DFT results

When SnSi3C [Cm] is calculated with DFT-r2SCAN, the cell volume per atom is 17.6 Å3/atom. We ran DFT-HSE06 on RuCo2Ni3Al6 [Pmm2] and found that its cell volume per atom is 12.0 Å3/atom. We ran PET-OMat-S (machine-learned potential) on NbCrB8 [C2/m] and found that its cell volume per atom is 8.4 Å3/atom. When YAu2Ga2 [P4/nmm] is calculated with PET-MAD-S 1.6 (machine-learned potential), the cell volume per atom is 19.5 Å3/atom.